Within r²SCAN, the fcc Cu Σ3 [1-10] ATGB with (77-5)/(-1 -1 11) planes (remark: may depend on the cell's size) is found to have a minimum Cu-Cu internuclear distance of 2.39 angstrom.